## NNi$_2$Sn$_2$Sr$_2$(010) surface [C2/m, no. 12], 10.4 Å film
PBEsol results
calculated E$_{gap}$: 0.00 eV

## Ta4W5Mo [P4/mmm], (110) surface, 6.8 Å film
r²SCAN results
calculated E$_{gap}$: 0.00 eV

## C$_2$NiPu [Amm2, no. 38]
HSE03 results
calculated E$_{gap}$: 0.00 eV

## Cr$_2$V(001) surface [I4/mmm, no. 139], 4.3 Å film
r²SCAN results
remark: doubtful
calculated E$_{gap}$: 0.00 eV

## GeLaNi(100) surface [P4/nmm, no. 129], 10.5 Å film
mBEEF results
calculated E$_{gap}$: 0.00 eV

## Ca2Ag6Zn [P-3m1], (0001) surface, 12.1 Å film
HSE06 results
calculated E$_{gap}$: 0.00 eV

## C$_2$OZr$_6$(010) surface [Pnnm, no. 58], 5.6 Å film
HSE06 results
calculated E$_{gap}$: 0.00 eV

## AlLuMgO$_4$(11$\bar{2}$0) surface [R3m, no. 160], 5.0 Å film
HSE06 results
calculated E$_{gap}$: 4.49 eV

## InPS2Se2 [C2]
PBEsol results
calculated E$_{gap}$: 1.62 eV

## In$_2$S$_3$ [Cm, no. 8]
HSE06+D3 results
calculated E$_{gap}$: 2.08 eV
measured: In2S3 (β, I41/amd): band gap 2.0 eV

## Y5TeSe5 [C2/m]
PBEsol results
calculated E$_{gap}$: 0.00 eV

## AuBaMg$_2$(11$\bar{2}$0) surface [R3m, no. 160], 4.8 Å film
AM05 results
calculated E$_{gap}$: 0.00 eV

## pyrite-type N$_2$Pd(001) surface, 9.7 Å film
vdW-DF-C09 results
calculated E$_{gap}$: 0.00 eV

## Hf2S3 [C2/m], (010) surface, 5.3 Å film
HSE03 results
calculated E$_{gap}$: 0.00 eV

## BaSb$_2$Zn$_2$, thin (100)-oriented layer, about 13 Å thick (on the ordered crystal's own axes), with Hg for the outermost Zn
HSE06 results
calculated E$_{gap}$: 0.00 eV

## KSScSe [C2/m, no. 12]
DD-PBE0 results
calculated E$_{gap}$: 2.55 eV